Computed values

cinnabar-type HgSe (P3221), +2.4% shear strain between [11-20] and [1-100] by rev-vdW-DF2 => mean electron mass 1.22 m_e; vs lab value: unstrained HgSe (zinc blende, F-43m): electron mass 0.03 m_e
CaOF (C2/m) by r2SCAN meta-GGA => mean electron mass 1.32 m_e
La2MoWN6 (R3), on the lattice of Lu2MoWN6 by r2SCAN meta-GGA => mean electron mass 0.65 m_e
SiCl4 (I-43m), at 0.5 GPa by r²SCAN+rVV10 => mean electron mass 0.72 m_e
Si3C4 (C2/m), on the lattice of Ge3C4 by r2SCAN meta-GGA => mean electron mass 0.44 m_e
K5AgO2Se (P4/mmm), +2% uniaxial strain along [001] by DFT-LDA => mean electron mass 0.48 m_e
Ge2H2Cl4 (P21/c) by r²SCAN+D3(BJ) (remark: doubtful) => mean electron mass 2.15 m_e
Ag3AsSe3 (R3c), -1.5% biaxial strain in the (0001) plane by DFT (PBEsol) => mean electron mass 0.36 m_e
Ag2MgSiO4 (I-4), at 6 GPa by TASK => mean electron mass 0.43 m_e
La2Te2S (R-3m), -1.5% biaxial strain in the (0001) plane by r²SCAN+D4 => mean electron mass 0.55 m_e
GeSiO4 (Fdd2) by MS0 => mean electron mass 0.49 m_e
C10H6F6N2O2 (P-1) by r²SCAN+D3(BJ) (remark: doubtful) => mean electron mass 2.41 m_e
C34H20F4O2 (P-1), at 1.5 GPa by HSE06+D3(BJ) (remark: doubtful) => mean electron mass 2.56 m_e
ScZn3AlO6 (R3m), at 1.5 GPa by r2SCAN meta-GGA => mean electron mass 0.36 m_e
ICl3 (P-1), at 1 GPa by mTASK (remark: doubtful) => mean electron mass 0.80 m_e
Ga3Al5PAs7 (Pm) by DFT (PBEsol) => mean electron mass 0.13 m_e
LaInCl6 (C2/c) by rev-vdW-DF2 => mean electron mass 0.91 m_e
Ni2FeTaO6 (R3) by DFT (PBEsol) (remark: doubtful) => mean electron mass 3.70 m_e
CdLa2MnO6 (R-3) by rVV10 => mean electron mass 1.60 m_e
La3TiO4Cl5 (Pnma), -1% biaxial strain in the (100) plane by r²SCAN+D3(BJ) => mean electron mass 2.29 m_e
TiHf2S3Se3 (R3) by r²SCAN+rVV10 => mean electron mass 0.65 m_e
RbKZrCl6 (I-4) by HSE06 hybrid DFT (remark: doubtful) => mean electron mass 2.52 m_e
Sr2TeI2 (P-3m1) by rev-vdW-DF2 => mean electron mass 0.50 m_e
Pd3Nb2S8 (P-3m1) by r²SCAN+SOC => mean electron mass 1.42 m_e